{"formula": "Tl5Br3I2", "sg": "C2/m", "xc": "PBEsol", "cell volume per atom [A^3/atom]": 37.6}
{"formula": "Al1 Au1 Zr1", "sg": "P-6m2", "xc": "HSE06", "bulk elastic modulus [GPa]": 137}
{"formula": "MgPb2Fe2S5", "sg": "R3m", "xc": "PBEsol", "cell volume per atom [A^3/atom]": 19.0}
{"formula": "Cl6 Cs2 Ir1 Na1", "sg": "P-3m1", "xc": "PBEsol", "calculated direct band gap [eV]": 2.072}